Simulation summary

crystal & symmetry & case & functional & remark & result \\
\hline
Sb₂S₂Te & R3̄m, #166 & two-dimensional crystal, 2 layers thick & r2SCAN+D4 & - & E_vac − E_CBM 4.86 eV \\
Ti₄GeC₂Bi & P6̄m2, #187 & point defect Ti_Bi×, 32-atom supercell, elemental reference states & PBEsol & doubtful & formation enthalpy -0.24 eV \\
Mg₁₅Sb & P6̄m2, #187 & point defect Ag_Mg (site 2 of 5), 1 out of 45 & PET-OMat-S (machine-learned potential) & - & substitution energy E_sub -0.41 eV \\
Ag₂Mg₅Ca & Immm, #71 & (100) surface plane, slab thickness = 5.4 Å & PBEsol & - & WF 3.51 eV \\